Task: estimate the LAK result for the (110) surface of AlVO4 (Cmcm) (9.1 Å film).
Answer: electron affinity 6.35 eV

Q: What does optB88-vdW give for a (010) film of MoPt2Si2Ge (about 9 Å thick (on the ordered crystal's own axes), with Ni for the outermost Si)?
A: The workfunction is 4.85 eV.

Task: estimate the DFT-PBEsol result for U₂CrN₃ (Immm).
Answer: net spin moment 0.27 μB/atom

Q: What does DFT-HSE06 give for an ordered Sc₀.₅Ga₀.₅N(010) slab (C2/m) (6.2 Å thick film) (remark: doubtful: the cells may differ in a second way, such as a distortion that only some of them made, so their differences needn't come from the stated change)?
A: The calculated band gap is 1.80 eV.

Q: What does DFT-r2SCAN give for the (110) surface of TaMo3 (Fm-3m) (13.4 Å film)?
A: The nearest-neighbor distance averaged over all atoms is 2.700 Å, the slab thickness d between the centres of the outermost atoms is 11.19 Å and the minimum atomic pair distance r_min is 2.635 Å.

Q: What does DFT-PBEsol give for a MgRhSi₂(010) slab (Cmcm) (13.4 Å thick film)?
A: The workfunction is 3.76 eV.

Q: What does DFT-PBEsol give for NaLi₄NBr₂ (R3̄m)?
A: The reciprocal of the direction-averaged inverse hole effective mass is 1.032 m_0, the G_H is 20.87 GPa, the Young's modulus (Voigt–Reuss–Hill average) is 51.94 GPa, the c11 is 61.88 GPa and the c12 is 24.36 GPa.

Task: estimate the DFT-r2SCAN result for As substituting for P (site 4 of 4) in Zr7P4 (P-1) (1 in 16).
Answer: density of states within about 0.4 eV of the Fermi energy 0.612 states/eV per atom

Q: What does PET-OMAD-S (machine-learned potential) give for S on the Sb site in zincblende InSb (1/16 substitution)?
A: The energy of substitution is -0.62 eV.

Task: estimate the DFT-r2SCAN result for Sr on the K site in RbK₂I₃ (Immm) (1/10 substitution).
Answer: a-axis lattice constant 5.080 Å, b 7.207 Å, c lattice constant 15.28 Å, ⟨d_NN⟩ (dopant site, 6-fold coordination) 3.368 Å and ΔV_atom/V_atom -0.114 %

Task: estimate the rVV10 result for Cr on the S site (site 2 of 3) in HfS₃ (P2₁/m) (1/24 substitution) (remark: doubtful: the moment doesn't fit the electron count, so bands are partly filled on this k-mesh).
Answer: total spin magnetic moment of the cell 4.445 μ_B and largest single-site spin moment (m_max) 3.285 μ_B

Q: What does PBEsol+SOC give for a neutral Se antisite on the Na site (site 2 of 2) in Na₂BeGeSe₄ (I4̄) (32 atoms/cell)?
A: The magnitude of the largest atomic orbital magnetic moment is 0.039 μ_B.